Calculated properties

Formula  System  Functional  Remark  Harmonic frequency [cm^-1]
α-Al2O3(0001) surface without adsorbates  band of the antisymmetric Al-O stretch of O bonded to three Al and Mo (mixed with the Al-F stretch of F bonded to Al and Mo; the lower in wavenumber of 2 such; one mode per cell) at the reacting site after the step MoF6 → MoF5* + F*, supercell cross-section 1.4 nm²  r2SCAN+rVV10  such values missed their lab check in r2SCAN+rVV10; the product may have lower forms; less sure, as it couples to atoms that were held  736